Calculated properties

Si(100)-(2×1), with one H on each dimer atom, band of the umbrella of CH3 bonded to N (4 modes per cell) at the reacting site after the step Si-H* + HfCp(NMe2)3 → Si-Hf(C5H5)(NMe2)2* + HNMe2, 1.2 nm² cell by r²SCAN+rVV10 (remark: not checked against measurements; the product may have lower forms) => infrared intensity I⊥ (per cell, field perpendicular to the surface plane) 1.7 km/mol
Mo in Im-3m, #229, randomly distributed substitutional Cu on Mo sites, N_defects/N_sites = 3.0/100 by DFT-PBEsol => typical Cu–Cu nearest-neighbor distance 5.31 Å, typical distance d(Cu–Mo) to the closest Mo atom 2.70 Å, typical Mo–Mo nearest-neighbor distance 2.68 Å
diamond(100)-(2×1), with one H on each dimer atom, after replacing 15.8 H per nm² by F, A = 1.01 nm² per surface cell by r²SCAN+rVV10 (remark: from a provisional projection) => initial mean ICOHP of intact C–C backbonds, surface C later bonded to 1 added F -10.07 eV, ICOHP_avg,after of retained C–C back bonds for surface C coordinated by 1 added F -10.18 eV
zinc-blende GaAs, Pt interstitial defect (Pt(i)), charge +1, spin 1/2, about C1 symmetry, nucleus: As with 1 Pt at 2.36 Å and 3 Ga at 2.44 to 2.75 Å, with the most spin by DD-PBE0 on HSE06 geometries => ⁷⁵As nuclear quadrupole coupling constant 68.6 MHz, N↑ − N↓ in the atom's Voronoi cell 0.360 electrons
formation of RhH2Br(CO)3 from RhH(CO)3 and HBr by gas-phase oxidative addition by transition-state theory with Eckart tunneling on CCSD(T)//ωB97X-D3(BJ) (remark: the same calculation in ωB97M-V missed its lab check on rates; may be far slower at low pressure; its basis overbinds saddles with such heavy atoms, so the barrier is probably too low) => log10 k at 100 °C (high-pressure limit, k in cm³ molecule⁻¹ s⁻¹) -15.0, log10 k at 200 °C (high-pressure limit, k in cm³ molecule⁻¹ s⁻¹) -14.6, log10 k at 300 °C (high-pressure limit, k in cm³ molecule⁻¹ s⁻¹) -14.4, log10 k at 400 °C (high-pressure limit, k in cm³ molecule⁻¹ s⁻¹) -14.2
β-Si3N4(0001) with 6.0 NH2 and 6.0 NH per nm², etch step (*N)2(*NH)SiH + HF(g) → (*N)2(*NH)SiF + H2(g) (HF replacing H), 1.50 nm² cell by transition-state theory on rev-vdW-DF2//r²SCAN+rVV10 (remark: r2SCAN+rVV10 missed its lab check on barriers) => base-10 logarithm of the first-order rate constant in s⁻¹ for reaction of the adsorbed reactant at 25 °C -15.9, base-10 logarithm of the first-order rate constant in s⁻¹ for reaction of the adsorbed reactant at 250 °C -3.5, base-10 logarithm of the first-order rate constant in s⁻¹ for reaction of the adsorbed reactant at 600 °C 3.2
O vacancy near the Al2O3/cation-terminated In0.5Ga0.5As(001) interface, 5.8 Å into the amorphous Al2O3 from interface 1, the upper cation-terminated (001) face of In0.5Ga0.5As against Al2O3, total charge 0, reaction: the O vacancy + H2 → 2 H on its cations by DFT-r2SCAN (remark: one path at one site in one model; the H2 is bound to the site; not checked against measurements) => forward activation energy 0.04 eV, reverse activation energy 2.00 eV, reaction energy (negative = exothermic) -1.95 eV
P-site vacancy with H added, near the interface of Al2O3 on InP(001) terminated by In, depth 2.0 Å in InP from interface 1, upper cation-terminated InP(001)/Al2O3 interface by DFT-r2SCAN (remark: one site in one model; includes a wider rearrangement of the stack; not checked against measurements) => energy gain on capture of a free H atom (positive if bound) without change of the charge state +1 1.35 eV, energy gain on capture of a free H atom (positive if bound) without change of the charge state 0 2.56 eV, E_bind(H) (isolated-atom reference, exothermic positive, EF at midgap of InP) 2.18 eV, H removal energy referenced to the free atom at EF = Ev + Eg of InP (positive if bound) 2.54 eV
Co monomer on Ta(110) with a quarter of the first-layer atoms replaced by Mn by transition-state theory on r²SCAN+rVV10 with PBEsol's prefactor (remark: not checked against measurements; the adatom is partly embedded, or the surface buckles under it; functionals disagree on its spin; the clean slab's structure differs between functionals; the added element's arrangement is assumed; the prefactor is assumed, and may be tenfold off) => kex per path, adatom ↔ surface atom (T = 25 °C) 0.00017 s⁻¹, kex per path, adatom ↔ surface atom (T = 100 °C) 0.36 s⁻¹, kex per path, adatom ↔ surface atom (T = 250 °C) 2100 s⁻¹, kex per path, adatom ↔ surface atom (T = 400 °C) 270000 s⁻¹
IrSi in Pnma, #62, free-standing [010] nanowire (d = 1.05 nm), wire stoichiometry Ir10Si10, 20 atoms in the 1D unit cell by DFT-r2SCAN => fraction of bulk bonds broken in the ideal cut (bond cutoff 2.89 Å) 24 %, proportion of under-coordinated atoms in the unrelaxed, as-cut geometry 65 %
the aqueous cleavage of the Si-O bond of Si(OSiH3)F2-OSiH3 (a cluster model of SiO2) by OH⁻, 1 further explicit water, etchant at 1 mol/L, associative path by DLPNO-CCSD(T)/CBS//B3LYP-D4 plus ωB97M-V/SMD solvation (remark: this method missed its lab check; with so few waters the separated reactants lie too high, so the etchant seems too reactive) => Gibbs free energy of the reactant complex relative to the separated reactants at 25 °C 27.6 kJ/mol, ΔG(separated reactants → intermediate adduct) at 25 °C -78.3 kJ/mol, ΔG(TS2, Si–O cleavage + H transfer) vs. separated reactants at 25 °C -15.0 kJ/mol, Gibbs free energy of the product complex relative to the separated reactants at 25 °C -67.5 kJ/mol
Si-P bond hydrolysis of Si(OH)3-PH2 (cluster model of P-doped silicon) in water, pure water, 3 explicit water molecules added, direct adduct-free alternative to the lowest pathway identified by PBE0-D3(BJ)/SMD//B3LYP-D4 (remark: this method missed its lab check) => Gibbs free energy barrier at 25 °C (largest rise from the reactants or any preceding minimum) 93.0 kJ/mol